## O interstitial in amorphous InGaZnO<sub>4</sub> (cooling rate 3 K/ps), at a site where it rests at charge 0 as a peroxide ion, with O bonded to Ga at 1.89 Å, Zn at 2.01 Å, Ga at 2.27 Å, and O bonded to Ga at 1.96 Å, Zn at 2.26 Å
HISS results
remark: a learned potential made the glass; not checked against measurements, and a related check on crystals missed; a single hole may be bound too weakly; one site in one model
effective U of the defect: 0.25 eV